Computed values

crystal & space group & case & theory & remark & result \\
\hline
clean (100) facet of the cubic polymorph of TaN (distorted structure) & - & C atom (bonded to 3 H and C; one of 6 alike) of intact adsorbed SiH2(NHtBu)2, surface coverage 0.65 nm⁻² & r2SCAN on r2SCAN+rVV10 geometries & the thin slab distorts; the surface is metastable, as it has a lower form & ground-state q$_{Bader}$(C) -0.01 e; spread of initial-state C 1s binding-energy shifts over like sites (maximum minus minimum) 0.28 eV \\
α-cristobalite SiO$_2$(101) surface with 4.9 single silanol groups per nm² & - & C atom (in C2H7GaN; bonded to 3 H and C) of the adsorbed product of the step O-GaEt2* + NH3 → O-GaEt(NH2)* + C2H6 (earlier: GaEt3 binds at O-H and loses Et as C2H6), surface coverage 0.61 nm⁻² & r2SCAN on r2SCAN+rVV10 geometries & the product may have lower forms & ground-state q$_{Bader}$(C) 0.01 e; final-state Bader charge of C, including the core-hole charge -1.06 e; adsorbate's uptake of Bader electrons in response to core ionisation (overstates the charge transfer) 0.08 \\
Mo(110) (clean surface) & - & C atom (in C10H9Ni; bonded to H, 2 C and Ni; one of 4 alike) of reacted NiCp2 (split into C10H9Ni (on Mo) and H (on Mo)), surface coverage 0.89 nm⁻² & r2SCAN on r2SCAN+rVV10 geometries & other products may be lower & ground-state q$_{Bader}$(C) -0.11 e; final-state Bader charge of C, including the core-hole charge -1.23 e; adsorbate's uptake of Bader electrons in response to core ionisation (overstates the charge transfer) 0.92; spread of initial-state C 1s binding-energy shifts over like sites (maximum minus minimum) 0.20 eV \\
(0001) face of wurtzite-structure ZnO after hydroxylation, carrying 5.6 OH bridges per nm² & - & C atom (in C9H17N2Zr; bonded to 3 H and N; one of 4 alike) of the adsorbed product of the step O-H* + ZrCp(NMe2)3 → O-Zr(C5H5)(NMe2)2* + HNMe2, surface coverage 0.92 nm⁻² & r2SCAN on r2SCAN+rVV10 geometries & the slab has an unscreened polarization field; the product may have lower forms & ground-state q$_{Bader}$(C) 0.28 e; final-state Bader charge of C, including the core-hole charge -0.80 e; adsorbate's uptake of Bader electrons in response to core ionisation (overstates the charge transfer) 0.16; spread of initial-state C 1s binding-energy shifts over like sites (maximum minus minimum) 0.39 eV \\
AlN(0001), with three F for every four top Al atoms & - & C atom (bonded to 3 H and Al, and to Al of the surface; one of 2 alike) of intact adsorbed AlMe3, coverage 1.00 per nm² & r2SCAN on r2SCAN+rVV10 geometries & the slab has an unscreened polarization field; a bond of the surface opens & ground-state q$_{Bader}$(C) -1.17 e; final-state Bader charge of C, including the core-hole charge -1.60 e; adsorbate's uptake of Bader electrons in response to core ionisation (overstates the charge transfer) 0.18 \\
dimerized (100) surface of Si$_{0.5}$Ge$_{0.5}$ with (2×1) periodicity and one chlorine atom adsorbed on each dimer atom & - & C atom (in C4H10AlO; bonded to 3 H and Al) of reacted AlMe2(OiPr) (split into C4H10AlClO (with Cl from the slab, with no bond to the surface) and CH3 (on Ge)), surface coverage 0.82 nm⁻² & r2SCAN on r2SCAN+rVV10 geometries & one random arrangement of the alloy; other products may be lower & ground-state q$_{Bader}$(C) -0.77 e; final-state Bader charge of C, including the core-hole charge -1.40 e; adsorbate's uptake of Bader electrons in response to core ionisation (overstates the charge transfer) 0.17 \\
TiN & No. 225 & decohesion at a (100) layer of carbon atoms substituting for nitrogen, areal density of C 2.79 per nm² (1 every 4 planar primitive cells), neutral cell, future cleavage plane between layers 2.12 Å apart with Ti and N outermost on each face, C sheet in the bulk before fracture & DFT (r2SCAN) & - & QTAIM atomic charge q(C) -1.96 e; shortest C-Ti interatomic distance 2.098 Å; out-of-plane expansion at the sheet 0.06 Å \\
ZrO$_2$($\bar{1}$11) (monoclinic, hydroxylated, bridging OH at 4.5 nm⁻²) & - & C atom (in C12H29N3Ta; bonded to N and 3 C) of the adsorbed product of the step O-H* + Ta(NtBu)(NEt2)3 → O-Ta(NtBu)(NEt2)2* + HNEt2, surface coverage 0.75 nm⁻² & r2SCAN on r2SCAN+rVV10 geometries & the product may have lower forms & ground-state q$_{Bader}$(C) 0.44 e; final-state Bader charge of C, including the core-hole charge -0.67 e; adsorbate's uptake of Bader electrons in response to core ionisation (overstates the charge transfer) 0.19 \\
chlorinated α-Al$_2$O$_3$(0001) surface with 5.1 nm⁻² terminal Cl and 5.1 nm⁻² bridging OH & - & C atom (in C4H12NSi; bonded to 3 H and C; one of 2 alike) of the adsorbed product of the step O-H* + SiH2(NEt2)2 → O-SiH2(NEt2)* + HNEt2, surface coverage 0.73 nm⁻² & r2SCAN on r2SCAN+rVV10 geometries & the product may have lower forms & ground-state q$_{Bader}$(C) 0.07 e; final-state Bader charge of C, including the core-hole charge -1.09 e; adsorbate's uptake of Bader electrons in response to core ionisation (overstates the charge transfer) 0.12; spread of initial-state C 1s binding-energy shifts over like sites (maximum minus minimum) 0.19 eV \\
pristine p(2×2)-reconstructed Ge(100) with buckled dimers & - & C atom (bonded to 3 H and N; one of 8 alike) of intact adsorbed Zr(NMe2)4, surface coverage 0.78 nm⁻² & r2SCAN on r2SCAN+rVV10 geometries & - & ground-state q$_{Bader}$(C) 0.29 e; final-state Bader charge of C, including the core-hole charge -0.80 e; adsorbate's uptake of Bader electrons in response to core ionisation (overstates the charge transfer) 0.20; spread of initial-state C 1s binding-energy shifts over like sites (maximum minus minimum) 0.20 eV \\
SnO$_2$(110) (rutile), hydroxylated, with 4.7 terminal OH/nm² and 4.7 bridging OH/nm² & - & C atom (in C2H6Ga; bonded to 3 H and Ga; one of 2 alike) of the adsorbed product of the step O-H* + GaMe3 → O-GaMe2* + CH4, surface coverage 0.78 nm⁻² & r2SCAN on r2SCAN+rVV10 geometries & the product may have lower forms & ground-state q$_{Bader}$(C) -0.45 e; final-state Bader charge of C, including the core-hole charge -1.25 e; adsorbate's uptake of Bader electrons in response to core ionisation (overstates the charge transfer) 0.15; spread of initial-state C 1s binding-energy shifts over like sites (maximum minus minimum) 0.12 eV \\
W(110) (clean surface) & - & C atom (in C2H6Al; bonded to 3 H and Al) of the adsorbed product of the step AlHMe2 → AlMe2* + H*, surface coverage 0.88 nm⁻² & r2SCAN on r2SCAN+rVV10 geometries & the product may have lower forms & ground-state q$_{Bader}$(C) -0.71 e; final-state Bader charge of C, including the core-hole charge -1.35 e; adsorbate's uptake of Bader electrons in response to core ionisation (overstates the charge transfer) 0.68 \\
pristine bixbyite-type Y$_2$O$_3$(111) & - & C atom (in C5H7O2; bonded to O and 2 C; one of 2 alike) of reacted acetylacetone (enol) (split into C5H7O2 (on Y) and H (on O)), surface coverage 0.52 nm⁻² & r2SCAN on r2SCAN+rVV10 geometries & other products may be lower; less sure, as electrons probably drifted into a level that the hole pulls down & final-state Bader charge of C, including the core-hole charge -0.43 e; adsorbate's uptake of Bader electrons in response to core ionisation (overstates the charge transfer) 0.28 \\
Ru(0001) (clean surface) & - & C atom (bonded to H, O and 2 C; C-O 1.43 Å, C-C 1.51 to 1.52 Å; one of 3 alike) of intact adsorbed Hf(OiPr)4, surface coverage 0.63 nm⁻² & r2SCAN on r2SCAN+rVV10 geometries & - & ground-state q$_{Bader}$(C) 0.56 e; final-state Bader charge of C, including the core-hole charge -0.57 e; adsorbate's uptake of Bader electrons in response to core ionisation (overstates the charge transfer) 0.50; spread of initial-state C 1s binding-energy shifts over like sites (maximum minus minimum) 0.19 eV \\
clean surface of HfO$_2$ in the amorphous phase & - & C atom (in C2H3O2; bonded to 3 H and C) of reacted acetic acid (split into C2H3O2 (on Hf) and H (on O)), surface coverage 0.84 nm⁻² & r2SCAN on r2SCAN+rVV10 geometries & one small patch, and a learned potential made the glass; other products may be lower & ground-state q$_{Bader}$(C) 0.06 e; final-state Bader charge of C, including the core-hole charge -1.10 e; adsorbate's uptake of Bader electrons in response to core ionisation (overstates the charge transfer) 0.12 \\
(111) face of silicon whose topmost atoms each carry a single chlorine atom & - & C atom (in CF2; bonded to 2 F, and to Cl and Si of the surface) of reacted CF2 (turned into CClF2 (with Cl from the slab, on Si)), surface coverage 0.87 nm⁻² & r2SCAN on r2SCAN+rVV10 geometries & other products may be lower & ground-state q$_{Bader}$(C) 0.81 e; final-state Bader charge of C, including the core-hole charge 0.24 e; adsorbate's uptake of Bader electrons in response to core ionisation (overstates the charge transfer) 0.79 \\
Ta(110) (clean surface) & - & C atom (in C2H5; bonded to 3 H and C, and to Ta of the surface) of reacted GaEt3 (split into C2H5Ga (on Ta), C2H5 (on Ta), C2H4 (on Ta) and H (on Ta)), surface coverage 0.81 nm⁻² & r2SCAN on r2SCAN+rVV10 geometries & other products may be lower & ground-state q$_{Bader}$(C) -0.04 e; final-state Bader charge of C, including the core-hole charge -1.11 e; adsorbate's uptake of Bader electrons in response to core ionisation (overstates the charge transfer) 0.61 \\
β-Si$_3$N$_4$ (0001) facet functionalized with OH at 6.0/nm² and NH at 6.0/nm² & - & C atom (bonded to 3 H and C; C-C 1.54 Å) of intact adsorbed AlEt3, surface coverage 0.67 nm⁻² & r2SCAN on r2SCAN+rVV10 geometries & the surface is metastable, as it has a lower form & ground-state q$_{Bader}$(C) 0.05 e; final-state Bader charge of C, including the core-hole charge -1.06 e; adsorbate's uptake of Bader electrons in response to core ionisation (overstates the charge transfer) 0.05 \\
Cu(111) (clean surface) & - & C atom (bonded to 3 H and N; one of 6 alike) of intact adsorbed As(NMe2)3, surface coverage 1.14 nm⁻² & r2SCAN on r2SCAN+rVV10 geometries & the hole is probably overscreened in this small cell & final-state Bader charge of C, including the core-hole charge -0.77 e; adsorbate's uptake of Bader electrons in response to core ionisation (overstates the charge transfer) 0.51 \\
(111) surface of platinum with 25% of its fcc hollows occupied by oxygen in a 2×2 superstructure & - & C atom (in C9H15Pt; bonded to 3 C and Pt) of the adsorbed product of the step Pt(MeCp)Me3 → C9H15Pt* + H* (Pt(MeCp)Me3 dissociates at a C-H bond of the ring's methyl), surface coverage 0.94 nm⁻² & r2SCAN on r2SCAN+rVV10 geometries & the program warned about the relaxation's electronic state; the product may have lower forms & ground-state q$_{Bader}$(C) -0.13 e; final-state Bader charge of C, including the core-hole charge -1.19 e; adsorbate's uptake of Bader electrons in response to core ionisation (overstates the charge transfer) 0.77 \\
bare (010) face of beta-Ga$_2$O$_3$ & - & C atom (bonded to O and Mo; one of 5 alike) of intact adsorbed Mo(CO)6, surface coverage 0.73 nm⁻² & r2SCAN on r2SCAN+rVV10 geometries & the surface is metastable, as it has a lower form; less sure, as electrons probably drifted into a level that the hole pulls down & final-state Bader charge of C, including the core-hole charge 0.36 e; adsorbate's uptake of Bader electrons in response to core ionisation (overstates the charge transfer) 0.29 \\
clean Cu$_2$O(111) slab & - & C atom (in C13H17HfO; bonded to H, 2 C and Hf; one of 8 alike) of reacted Hf(MeCp)2Me(OMe) (split into C13H17HfO (on O) and CH3 (on Cu)), surface coverage 0.81 nm⁻² & r2SCAN on r2SCAN+rVV10 geometries & another termination may be more stable; the surface is metastable, as it has a lower form; includes a rearrangement of the slab; other products may be lower & ground-state q$_{Bader}$(C) -0.15 e; final-state Bader charge of C, including the core-hole charge -1.29 e; adsorbate's uptake of Bader electrons in response to core ionisation (overstates the charge transfer) 0.18; spread of initial-state C 1s binding-energy shifts over like sites (maximum minus minimum) 0.26 eV \\
bare hexagonal La$_2$O$_3$(0001) surface & - & C atom (bonded to 3 H and Si; one of 3 alike) of intact adsorbed SiMe3Cl, surface coverage 0.83 nm⁻² & r2SCAN on r2SCAN+rVV10 geometries & at best metastable, as a reacted form is lower & ground-state q$_{Bader}$(C) -0.72 e; spread of initial-state C 1s binding-energy shifts over like sites (maximum minus minimum) 0.11 eV \\
Ir(111) (clean surface) & - & C atom (in C6H18N3Ti; bonded to 3 H and N; one of 6 alike) of the adsorbed product of the step Ti(NMe2)4 → Ti(NMe2)3* + NMe2*, surface coverage 0.98 nm⁻² & r2SCAN on r2SCAN+rVV10 geometries & the product may have lower forms & ground-state q$_{Bader}$(C) 0.32 e; final-state Bader charge of C, including the core-hole charge -0.80 e; adsorbate's uptake of Bader electrons in response to core ionisation (overstates the charge transfer) 0.61; spread of initial-state C 1s binding-energy shifts over like sites (maximum minus minimum) 0.58 eV \\
bare Al(111) & - & C atom (in C2H6Ga; bonded to 3 H and Ga; one of 2 alike) of the adsorbed product of the step GaMe3 → GaMe2* + Me*, coverage 0.91 per nm² & r2SCAN on r2SCAN+rVV10 geometries & the product may have lower forms & ground-state q$_{Bader}$(C) -0.39 e; final-state Bader charge of C, including the core-hole charge -1.22 e; adsorbate's uptake of Bader electrons in response to core ionisation (overstates the charge transfer) 0.71 \\
CoSi$_2$ & No. 225 & decohesion at a (111) layer of carbon atoms substituting for silicon, CaF2-type structure, coverage 2.05 C nm⁻² or 1 per 4 2D primitive cells, neutral supercell, fracture between atomic layers separated by 1.53 Å, both surfaces Si-terminated, reference with C already in the crystal & DFT (r2SCAN) & r2SCAN probably overstates the clean faces' magnetism & QTAIM atomic charge q(C) -1.05 e; shortest C-Co interatomic distance 1.96 Å; out-of-plane expansion at the sheet -0.14 Å \\
bare diamond(100), with symmetric dimers (2×1) & - & C atom (in C4H12NSi; bonded to 3 H and N; one of 2 alike) of reacted SiMe3(NMe2) (split into C4H12NSi (on C) and CH3 (on C)), coverage 0.99 per nm² & r2SCAN on r2SCAN+rVV10 geometries & other products may be lower & ground-state q$_{Bader}$(C) 0.32 e; final-state Bader charge of C, including the core-hole charge -0.79 e; adsorbate's uptake of Bader electrons in response to core ionisation (overstates the charge transfer) 0.23; spread of initial-state C 1s binding-energy shifts over like sites (maximum minus minimum) 0.08 eV \\
In$_2$O$_3$(111) (bixbyite, hydroxylated, bridging OH: 3.4 nm⁻²) & - & C atom (in C2H3O2; bonded to 3 H and C) of reacted acetic acid (split into C2H3O2 (on In) and H (on O)), surface coverage 0.56 nm⁻² & r2SCAN on r2SCAN+rVV10 geometries & other products may be lower & ground-state q$_{Bader}$(C) 0.05 e; final-state Bader charge of C, including the core-hole charge -1.08 e; adsorbate's uptake of Bader electrons in response to core ionisation (overstates the charge transfer) 0.14 \\
GaAs(110) with coadsorbed OH and H, one on each first-layer Ga and As atom, respectively & - & C atom (in C2H5Zn; bonded to 3 H and C) of the adsorbed product of the step O-H* + ZnEt2 → O-ZnEt* + C2H6, surface coverage 0.74 nm⁻² & r2SCAN on r2SCAN+rVV10 geometries & the surface is metastable, as it has a lower form; the product may have lower forms & ground-state q$_{Bader}$(C) 0.06 e; final-state Bader charge of C, including the core-hole charge -1.05 e; adsorbate's uptake of Bader electrons in response to core ionisation (overstates the charge transfer) 0.13 \\